Computed values

crystal	case	method	result
pair of neutral Ti and Kr atoms in vacuum	for the lowest-energy unrestricted determinant found	scalar-relativistic r2SCAN	expectation value of the S² operator with the atoms 0.25 Å apart 2.01; expectation value of the S² operator with the atoms 0.3 Å apart 2.01; expectation value of the S² operator with the atoms 0.35 Å apart 2.01; expectation value of the S² operator with the atoms 0.4 Å apart 0.00; expectation value of the S² operator with the atoms 0.45 Å apart 0.00; expectation value of the S² operator with the atoms 0.5 Å apart 0.00
an isolated pair of neutral Sr and Zr atoms	lowest electronic state found, spin-unrestricted	scalar-relativistic r2SCAN	expectation value of the S² operator with the atoms 0.7 Å apart 2.00; expectation value of the S² operator with the atoms 0.8 Å apart 2.01; expectation value of the S² operator with the atoms 0.9 Å apart 2.01; expectation value of the S² operator with the atoms 1 Å apart 2.02; expectation value of the S² operator with the atoms 1.1 Å apart 0.00; expectation value of the S² operator with the atoms 1.2 Å apart 2.00
pair of neutral N and Sn atoms in vacuum	for the lowest-energy unrestricted determinant found	scalar-relativistic r2SCAN	expectation value of the S² operator with the atoms 0.45 Å apart 0.76; expectation value of the S² operator with the atoms 0.5 Å apart 0.76; expectation value of the S² operator with the atoms 0.6 Å apart 0.75; expectation value of the S² operator with the atoms 0.7 Å apart 0.75; expectation value of the S² operator with the atoms 0.8 Å apart 0.75; expectation value of the S² operator with the atoms 0.9 Å apart 0.75
pair of neutral Ne and Mg atoms in vacuum	for the lowest-energy unrestricted determinant found	scalar-relativistic r2SCAN	expectation value of the S² operator with the atoms 2.4 Å apart 0.00; expectation value of the S² operator with the atoms 2.6 Å apart 0.00; expectation value of the S² operator with the atoms 2.8 Å apart 0.00; expectation value of the S² operator with the atoms 3 Å apart 0.00; expectation value of the S² operator with the atoms 3.25 Å apart 0.00